Calculated properties

compound  symmetry  case  theory  remark  result
Co2YZn  R3m, No. 160  neutral zinc antisite on the cobalt site (site 1 of 2), 32-atom supercell  PBEsol+DMFT  -  maximum dynamically screened moment of a d shell in the paramagnetic state 0.617 μB; largest unscreened (instantaneous) d-shell local moment 1.502 μB
pyrite-type N2Si  -  cadmium incorporated on the silicon sublattice, 1 of 16 replaced  DFT (r2SCAN)  -  substitution energy E_sub 8.3 eV
Bi3S4  R-3m, No. 166  iodine incorporated on the sulfur sublattice (3-fold site), 1 of 16 replaced  optB86b-vdW  -  DOS within ~0.4 eV of EF 0.369 states/eV per atom
AgAu (110)  Pmma, No. 51  t_film = 12.2 Å  DFT (PBEsol)  -  specific surface energy 1.2 J m-2
AgAu2Zn (110)  P4/mmm, No. 123  t_film = 10.4 Å  hybrid DFT (HSE06)  -  theoretical band gap 0.0 eV
AlAs2In4Sb3 (100)  Imm2, No. 44  t_film = 6.6 Å  DFT (PBEsol)  -  specific surface energy 0.5 J m-2
monoclinic sodium nickelate (100)  -  t_film = 5.0 Å  DFT-LDA  -  ionization energy 6.8 eV
Al2AsGa2Sb3 (010)  Cm, No. 8  t_film = 6.4 Å  rMS-RPBEl  -  E_vac − E_CBM 4.7 eV
Cu7Nb6 (10-11)  R-3m, No. 166  t_film = 4.2 Å  HISS  doubtful: it includes the strain energy of another functional's geometry  specific surface energy 2.1 J m-2
AlHf4Ni  I422, No. 97  -  SG4  -  DOS within ~0.4 eV of EF 1.114 states/eV per atom
AuBa6Pt2  P-31m, No. 162  yttrium incorporated on the barium sublattice, 1 of 18 replaced  DFT (PBEsol)  -  DOS within ~0.4 eV of EF 0.682 states/eV per atom
CoPRh  P4/nmm, No. 129  -  PET-OMat-S (machine-learned potential)  -  cell volume per atom 12 Å³ per atom
MgS7TeZn7  P1, No. 1  antimony incorporated on the zinc sublattice (site 3 of 7), 1 of 14 replaced  DFT (r2SCAN)  -  length of lattice vector a 3.897 Å; b lattice parameter 7.649 Å; cell parameter along the c axis 12.12 Å; average bond length at the dopant site (4 nearest neighbors) 2.805 Å; ΔV/V (per-atom volumes) 2.193 %
As3GaIn3P (010)  Cm, No. 8  t_film = 4.2 Å  GW (G0W0@PBEsol)  -  theoretical band gap 2.8 eV
Co2NiRu  P-6m2, No. 187  -  DFT (PBEsol)  -  net spin moment 0.8 μB per atom
I2N2S  P2_1/c, No. 14  -  r2SCAN+D3(BJ)  -  formation energy 0.5 eV per atom